Sc-Pd-Cu-Au compound Sc₂Pd₂CuAu (space group Amm2) | DFT-r2SCAN (remark: without LO-TO splitting) | highest zone-center phonon: 249 cm⁻¹